Simulation summary

Q: What does HSE06 give for Ni3Sn (space group P63/mmc) (+0.8% biaxial strain in the (10-10) plane)?
A: The lowest optical phonon frequency at Γ (imaginary shown as negative) is 100.3 cm⁻¹.